DFT results

[optB88-vdW] Ru₂NiAl₃ (P4/mmm): heat of formation = -0.68 eV per atom
[hybrid DFT (HSE06)] MoAu8 (I4/mmm): heat of formation = 0.15 eV per atom
[PBEsol+D3(BJ)] Sr₆SnGeNF (F4̄3m): heat of formation = -1.42 eV per atom
[hybrid DFT (HSE06)] CaAg₂Ga₄ (I4/mmm): heat of formation = -0.15 eV per atom